At the r2SCAN level, Ba3LaY2Cu6O14 (Fmm2) shows a formation enthalpy of -2.2 eV per atom.

According to r2SCAN+U+rVV10, TlCoCrCl6 (C2) has a formation enthalpy of -1.2 eV per atom.

According to r2SCAN, CrPd9Zn2 (P4/mmm) has a formation enthalpy of -0.3 eV per atom.

At the r2SCAN level, Sc2Ru3Si (P63/mmc) shows a formation enthalpy of -0.6 eV per atom.